When Hf3 Ni2 Zr2 [C2/m] is calculated with r²SCAN, the principal component of the electric field gradient at the zirconium site is 2.59 ×10²¹ V/m², the η of the EFG at Zr is 0.70, the size of the Zr NMR quadrupolar coupling C_Q is 11.0 MHz, the highest nuclear quadrupole resonance frequency of zirconium is 3.06 MHz, the principal component of the electric field gradient at the nickel site is 4.87 ×10²¹ V/m² and the η of the EFG at Ni is 0.70.
We ran r2SCAN+rVV10 on CsPuGeSe3 [P21/m] and found that its magnetic moment per atom is 0.83 Bohr magnetons per atom.
We ran r2SCAN+rVV10 on C₁₀H₈Br₂CdI₂N₂ [P2₁/c] and found that its effective mass of electrons is 8.30 m_e.
When Ba3 Bi2 Pd4 [C2/m] is calculated with r2SCAN+rVV10, the bare plasma frequency ω_pl is 2.78 eV, the root mean square (RMS) electron velocity on the Fermi surface is 6.21 ×10⁵ m/s, the ρ_0λ product is 40.2 ×10⁻¹⁶ Ω m², the minimum unscreened plasma frequency is 0.47 eV, the largest principal value of ω_p is 4.12 eV and the ρλ along the most favorable axis is 19.2 ×10⁻¹⁶ Ω m².
When Al1 Si2 Ta5 [I4/mcm] is calculated with r²SCAN, the average Bader charge of Ta is 0.53 e, the average Bader charge of Al is -0.09 e and the average Bader charge of Si is -1.27 e.
When Mg3 Rh1 [P6₃/mmc] is calculated with r²SCAN, the mean Bader atomic volume of magnesium is 7.5 Å3 and the mean Bader atomic volume of rhodium is 51.8 Å3.
We ran r2SCAN+rVV10 on Cu2 Pd1 Te6 [P3̄1m] and found that its size of the Pd NMR quadrupolar coupling C_Q is 25.2 MHz, its highest nuclear quadrupole resonance frequency of palladium is 7.56 MHz, its principal component of the electric field gradient at the tellurium site is 14.1 ×10²¹ V/m² and its η of the EFG at Te is 0.41.
We ran r2SCAN+U on Cd1 O12 Pu3 Rb2 [P1̄] and found that its plutonium 5f occupation number per atom is 4.8, its normalized first moment of the occupied Pu 5f projected density of states about the VBM is -2.19 eV, its oxygen 2p occupation number per atom is 4.5 and its normalized first moment of the occupied O 2p projected density of states about the VBM is -2.67 eV.
We ran r²SCAN on Ir2 La1 P2 [I4/mmm] and found that its lanthanum 5d occupation number per atom is 2.3, its DOS-weighted average of E − E_F over occupied La 5d states is -3.25 eV, its lanthanum 4f occupation number per atom is 0.2, its DOS-weighted average of E − E_F over occupied La 4f states is -2.12 eV, its iridium 5d occupation number per atom is 7.9 and its DOS-weighted average of E − E_F over occupied Ir 5d states is -3.36 eV.
We ran r2SCAN+rVV10 shifted to the HSE06 gap on SrSn3Te4 [Cmmm] and found that its n_∞ is 4.70, its ε_inf is 22.1, its n(589 nm) is 4.83, its optical anisotropy Δn in the long-wavelength limit is 0.208, its 589 nm birefringence is 0.978 and its direct absorption onset at α = 1 μm⁻¹ is 0.68 eV.
We ran HSE06 on Ag1 Cd5 Cl12 [C2/m] and found that its largest sphere-integrated Ag moment magnitude is 0.43 Bohr magnetons and its largest sphere-integrated Cl moment magnitude is 0.12 Bohr magnetons.
We ran r2SCAN+U+rVV10 shifted to the HSE06 gap on NiSnF₆·6H₂O [R3̄] and found that its direct absorption onset at α = 1 μm⁻¹ is 6.10 eV, its theoretical energy difference ΔE (absorption onset minus band gap) is 0.75 eV, its direct absorption onset at α = 10 μm⁻¹ is 7.50 eV, its α_direct at λ = 589 nm is 0.00 per μm and its ideal solar cell efficiency for a 0.5 μm thick absorber with direct absorption only is 0.0 %.
We ran r²SCAN on Ga3 Ru1 Sc3 Sn2 [P6̄2m] and found that its principal component of the electric field gradient at the tin site is -11.3 ×10²¹ V/m² and its η of the EFG at Sn is 0.00.
When Ag1 Sb2 Sn2 [C2/m] is calculated with r2SCAN+rVV10, the volume-specific absorption cross-section σ_abs/V of a small sphere in H₂O (400–700 nm) is 8.7 μm²/μm³ and the volume-specific absorption cross-section σ_abs/V of a small sphere in H₂O (700–1350 nm) is 3.3 μm²/μm³.
We ran HSE06 on Ga1 Mn1 O6 Ru1 [P4₂nm] and found that its theoretical minimum vertical gap between the valence and conduction bands is 1.15 eV.
When F4 O2 Zn2 [C2/m] is calculated with r2SCAN+rVV10 shifted to the HSE06 gap, the n_∞ is 1.47, the ε_inf is 2.17, the n(589 nm) is 1.48, the optical anisotropy Δn in the long-wavelength limit is 0.066, the 589 nm birefringence is 0.068 and the constringence is 65.
When As1 Ca2 Ge3 Ir4 [P4̄m2] is calculated with r²SCAN, the shear modulus is 42.2 GPa, the E is 116 GPa, the Poisson's ratio ν is 0.37, the ρ_calc is 10.5 g/cm^3, the bulk modulus −V(∂P/∂V) is 149 GPa and the universal elastic anisotropy index is 0.11.
We ran r²SCAN on Th₄Cm₃O₁₄ [C2/m] and found that its splitting between the top valence band and the next same-spin band is 0.02 eV.
We ran HSE06 on Ba1 F12 Rb2 Zn3 [R3̄m] and found that its theoretical band gap in one spin channel is 8.18 eV.
We ran r²SCAN on Ca1 Ir2 Ti1 V1 [I4̄m2] and found that its average Bader charge of Ca is 1.41 e, its average Bader charge of Ti is 1.40 e, its average Bader charge of V is 1.06 e and its average Bader charge of Ir is -1.94 e.
When Ce1 Pd2 Sb2 Sr1 [P3̄m1] is calculated with r2SCAN+rVV10, the enthalpy of formation is -1.09 eV atom⁻¹.
We ran r²SCAN on Fe2Ni3Pd4 [C2/m] and found that its average Bader charge of Fe is 0.51 e, its average Bader charge of Ni is 0.07 e and its average Bader charge of Pd is -0.30 e.
When Co1 Pt1 [Pmma] is calculated with r²SCAN, the N(E_F) with SOC is 0.70 per eV per atom and the cohesive energy with SOC is 5.01 eV atom⁻¹.
When Ir1 Mn1 Rh1 Zr1 [F4̄3m] is calculated with r²SCAN, the first-neighbor distance r(Mn–Ir) is 2.75 Å and the first-neighbor distance r(Zr–Rh) is 2.75 Å.
When Al3 Ge1 Ir1 Si1 Y3 [P6̄] is calculated with r²SCAN, the electronic density of states at the Fermi level N(E_F) is 0.24 per eV per atom.
We ran r²SCAN on Ag1 Cu2 Ga2 Zn2 [C2/m] and found that its unscreened Drude ħω_p is 7.85 eV, its unscreened plasma energy (minimum over polarisation directions) is 5.88 eV, its energy of the lowest plasmon mode is 12.18 eV, its plasmonic figure of merit −ε′/ε″ at 633 nm is 1.1, its percentage of solar radiation absorbed by an opaque slab is 21 % and its VLT (10 nm film) is 21 %.
We ran r²SCAN on Mg2 N1 Sc6 [Fm3̄m] and found that its bulk elastic modulus is 65 GPa.
We ran r²SCAN on Ni2RhPt [P4/mmm] and found that its N(E_F) with SOC is 1.22 per eV per atom and its cohesive energy with SOC is 4.93 eV atom⁻¹.
We ran r²SCAN on Al2 Mn1 Ni1 Pt2 Ti2 [P4̄m2] and found that its magnetic moment per atom is 0.00 Bohr magnetons per atom.
We ran r2SCAN+rVV10 on Si1 Te1 [Cm] (remark: elastically unstable) and found that its ρ_calc is 4.21 g/cm^3.
We ran r²SCAN on Sn [I4/m] and found that its 450 nm reflectance is 84 %, its 550 nm reflectance is 86 %, its 633 nm reflectance is 87 % and its 650 nm reflectance is 87 %.
We ran r²SCAN on Cu1 Pd9 Y2 [P4/mmm] and found that its mean Bader atomic volume of yttrium is 13.0 Å3, its mean Bader atomic volume of palladium is 17.4 Å3 and its mean Bader atomic volume of copper is 11.7 Å3.